First-principles data

crystal; symmetry; system; theory; remark; result
CoO3Sn; R-3; -; DFT-r2SCAN; -; ΔE_f -1.55 eV per atom
CaIrO3-type GeMgO3; -; gold dopant on a germanium site, 1 in 6; PET-OMat-S (machine-learned potential); -; substitutional energy 5.85 eV
Mo2Ta3W3; Amm2; -; DFT-r2SCAN; -; "lattice parameter along the a axis 4.532 angstrom; lattice parameter b 9.072 angstrom; c 6.404 angstrom"
AuCu2GaTe4; Amm2; -; DFT-PBEsol; -; D(E) averaged from about 0.4 eV below to about 0.4 eV above E_F 0.431 states/eV per atom
(110)-oriented Al3CuNi4 surface; P4/mmm; 10.2 Å film; mBEEF; -; D(E) averaged from about 0.2 eV below to about 0.2 eV above E_F 0.518 states/eV per atom
NbSn2S5Se; P1; Ga substituting for Sn (next to 6 S), 1 in 8; HSE03; -; D(E) averaged from about 0.4 eV below to about 0.4 eV above E_F 0.171 states/eV per atom
(010)-oriented MnPZr surface; Pnma; 7.2 Å film; DFT-r2SCAN; doubtful; surface energy per unit area 1.98 J/m^2
Ti2PtPd; Cmmm; -; DFT (LDA); -; D(E) averaged from about 0.4 eV below to about 0.4 eV above E_F 1.113 states/eV per atom
Pb4S2SeSn2Te3; Amm2; -; EV93; -; effective mass of electrons 0.55 m_e
Cd2InO8Sc3; Cm; neutral oxygen vacancy (site 8 of 8), 28-atom cell; DFT-PBEsol; -; "calculated widest band gap in the vicinity of the Fermi level 1.798 eV; calculated electronic gap between occupied and empty levels 1.798 eV"
TaW5Mo6; Immm; neutral W-on-Mo antisite (next to 2 Ta and 6 W), 24-atom cell; DFT-PBEsol; -; D(E) averaged from about 0.4 eV below to about 0.4 eV above E_F 0.487 states/eV per atom
K3NbSe2Te2; Fmm2; bismuth dopant on a tellurium site, 1 in 8; DFT-HSE06; -; "calculated widest band gap in the vicinity of the Fermi level 0.755 eV; calculated electronic gap between occupied and empty levels 0.755 eV; net magnetic moment of the simulation cell (spin only) 1 μB; maximum local spin moment 0.344 μB"